Simulation summary

## NiAlO(AsO4) (P-1)
r²SCAN+U results
density: 4.86 g/cc
energy relative to competing phases: 4 meV/atom

## NiZr2Te4 (Pm)
DFT-r2SCAN results
density: 6.04 g/cc
energy relative to competing phases: 27 meV/atom
cohesion energy: 4.51 eV/atom
D(EF): 0.22 per eV per atom

## Li3Cu2AlSi2S8 (Pma2)
DFT-HSE06 results
density: 2.68 g/cc

## pyrochlore lead pyrotantalate
r²SCAN+rVV10 results
density: 9.66 g/cc
energy relative to competing phases: 64 meV/atom
cohesion energy: 6.39 eV/atom

## Ca20PbHgSn6As6Se18 (P-3m1)
r²SCAN+rVV10 results
density: 4.64 g/cc
energy relative to competing phases: 10 meV/atom
cohesion energy: 4.35 eV/atom
D(EF): 0.03 per eV per atom

## Pt3InSn5 (Imm2)
BEEF-vdW results
density: 10.02 g/cc
energy relative to competing phases: -4 meV/atom
D(EF): 0.37 per eV per atom

## copper germanate (R-3)
r²SCAN+U results
density: 3.58 g/cc
energy relative to competing phases: 42 meV/atom
measured: CuGeO3 (Pmma): density = 5.1 g/cm³ (300 K)

## Gd7Cu16ZnO32 (P1)
r²SCAN+U results
density: 7.24 g/cc
energy relative to competing phases: 38 meV/atom